{"compound": "SnGaF5", "space_group": "C2/c", "method": "PBEsol+D3", "remark": "doubtful: it includes the strain energy of another functional's geometry", "energy of formation [eV per atom]": -2.54}
{"compound": "Ca5Ag", "space_group": "P4/mmm", "system": "(101) surface, 11.0 Å film", "method": "r2SCAN+SOC", "remark": "doubtful: it includes the strain energy of another functional's geometry", "surface energy [J/m²]": 0.64}
{"compound": "1T-niobium disulphide", "system": "sulfur-site oxygen, site fraction 1/18", "method": "GFN1-xTB (tight binding)", "remark": "doubtful: it relaxed to a cell whose proportions differ from the given one's by over 8%", "density of states within about 0.4 eV of the Fermi level [states/eV per atom]": 0.865}
{"compound": "monoclinic wolframite-type copper(II) tungstate", "system": "(001) surface, 5.0 Å thick film", "method": "r2SCAN", "remark": "not the ground state", "net moment [μB per atom]": 0.17}
{"compound": "Hf2Au3Cu", "system": "(110) film, about 7 Å thick, with Ag for the outermost Au", "method": "WC", "work function [eV]": 4.33}
{"compound": "Ca4SmB3O10", "space_group": "Cm", "method": "mBEEF", "largest spin moment on one atom [μB]": 4.984}
{"compound": "V2W3N5", "space_group": "Cm", "system": "tungsten-site antimony (site 2 of 3), site fraction 1/9", "method": "SCAN", "density of states within about 0.4 eV of the Fermi level [states/eV per atom]": 0.237}
{"compound": "PtGaSi", "space_group": "F-43m", "method": "PBEsol", "remark": "doubtful", "density of states within about 0.4 eV of the Fermi level [states/eV per atom]": 0.383}
{"compound": "Ni2In2Bi", "space_group": "P3m1", "method": "r2SCAN", "density of states within about 0.4 eV of the Fermi level [states/eV per atom]": 0.484}
{"compound": "orthorhombic AgCNS", "system": "silver-site selenium, site fraction 1/8", "method": "PET-OMat-S (machine-learned potential)", "substitution energy [eV]": 1.44}
{"compound": "MoRuGe", "space_group": "P-6m2", "system": "(11-20) surface, 4.2 Å thick film", "method": "PBEsol", "work function [eV]": 4.63}
{"compound": "TlCu2InCl6", "space_group": "R-3", "system": "Sn substituting for In, 1 in 4", "method": "r2SCAN", "lattice constant a [Å]": 6.703, "lattice constant c [Å]": 21.69, "mean distance from the doped site to its 6 nearest neighbours [Å]": 2.703, "change in volume per atom [%]": 1.533}
{"compound": "Ti2VN3", "space_group": "P21/m", "system": "(010) surface, 8.8 Å thick film", "method": "PBEsol", "density of states within about 0.2 eV of the Fermi level [states/eV per atom]": 0.467}
{"compound": "L12 VRh3", "system": "rhodium-site molybdenum, site fraction 1/24", "method": "r2SCAN+SOC", "substitution energy [eV]": 0.68}
{"compound": "ScGeSb3Te7", "space_group": "P3m1", "system": "antimony-site zinc (site 3 of 3), site fraction 1/9", "method": "r2SCAN+rVV10", "remark": "doubtful: the moment doesn't fit the electron count, so bands are partly filled on this k-mesh", "net spin moment of the cell [μB]": 0.556, "largest spin moment on one atom [μB]": 0.100}
{"compound": "GaAlSe3", "space_group": "C2/m", "method": "HSE06+D3(BJ)", "mean electron mass [electron masses]": 0.20}
{"compound": "SrZnF4", "space_group": "C2/c", "system": "strontium-site lutetium, site fraction 1/4", "method": "PBEsol+D3", "remark": "doubtful", "net spin moment of the cell [μB]": 0.117, "largest spin moment on one atom [μB]": 0.052}
{"compound": "AgCu2AsSe4", "space_group": "Fmm2", "method": "OFR2", "density of states within about 0.4 eV of the Fermi level [states/eV per atom]": 0.287}
{"compound": "NaYP2S6", "space_group": "P-1", "system": "neutral phosphorus-on-sulfur antisite defect (site 5 of 6), 40-atom host supercell, chemical potentials taken from the elemental phases", "method": "r2SCAN+rVV10", "remark": "doubtful: it includes the strain energy of another functional's geometry", "defect formation energy [eV]": 2.36}
{"compound": "Ru3Co2Ni", "space_group": "P3m1", "method": "HSE06", "remark": "doubtful: it includes the strain energy of another functional's geometry", "energy of formation [eV per atom]": 0.04}
{"compound": "V2Pd3", "space_group": "I4/mmm", "method": "MACE-MPA-0 (machine-learned potential)", "remark": "without LO-TO splitting", "top optical phonon [cm⁻¹]": 234}
{"compound": "Hg2Zn5Se2Te5", "space_group": "P1", "method": "r2SCAN", "lattice constant a [Å]": 4.315, "lattice constant b [Å]": 7.494, "lattice constant c [Å]": 12.95}
{"compound": "In2SeS", "system": "sheet", "method": "vdW-DF-C09", "remark": "doubtful: the cell and its end members may not have kept one structure", "energy of mixing from InSe and InS as such sheets [meV/atom]": 2.044}
{"compound": "Gd2Au2Sn", "space_group": "P4/mbm", "system": "(100) surface, 3.9 Å thick film", "method": "MS0", "work function [eV]": 3.72}
{"compound": "LiBr", "space_group": "P42/mnm", "system": "Se substituting for Br, 1 in 16", "method": "BEEF-vdW", "net spin moment of the cell [μB]": 0.998, "largest spin moment on one atom [μB]": 0.503}
{"compound": "CoNiCu3Al5", "space_group": "P4mm", "method": "PBEsol", "density of states within about 0.4 eV of the Fermi level [states/eV per atom]": 0.277, "spin polarisation near the Fermi level [%]": -5.59, "largest spin moment on one atom [μB]": 0.502}
{"compound": "AuPd2InSn2", "space_group": "P-3m1", "system": "(11-20) surface, 4.6 Å thick film", "method": "PBEsol", "calculated band gap [eV]": 0.00}
{"compound": "Hf4Te7S", "space_group": "P3m1", "method": "PET-MAD-S 1.6 (machine-learned potential)", "remark": "doubtful: it includes the strain energy of another functional's geometry", "energy of mixing from HfS2 and HfTe2 in the P-3m1 structure [meV/atom]": 6.805}
{"compound": "In3Ga3As5Sb", "space_group": "Pmm2", "system": "Bi substituting for Sb, 1 in 4", "method": "PBEsol", "substitution energy [eV]": 0.44}
{"compound": "Ta5WTiC7", "space_group": "R3m", "method": "PBEsol", "elastic constant C33 [GPa]": 572.1, "elastic constant C44 [GPa]": 264.8, "Poisson's ratio (Hill average)": 0.228}
{"compound": "Mg6PtIn2", "space_group": "P31m", "system": "indium-site silver, site fraction 1/12", "method": "r2SCAN", "density of states within about 0.4 eV of the Fermi level [states/eV per atom]": 0.329}
{"compound": "Cd5HgSe6", "space_group": "P31m", "system": "cadmium-site zinc (site 2 of 2), site fraction 1/15", "method": "HSE06", "remark": "doubtful: it includes the strain energy of another functional's geometry", "substitution energy [eV]": -0.14}